Computed values

compound	case	method	remark	minimum resonant phonon-scattering frequency, sharp or broad, from the phase shifts δ(ω) [THz]
cubic diamond (carbon)	substitutional cobalt, charge -2, 3 unpaired electrons	HSE06 (partly with r2SCAN force constants) + T-matrix	not checked against measurements; leaves out scattering by the defect's spin or reorientation; from a small supercell, whose images affect the defect strongly	8.3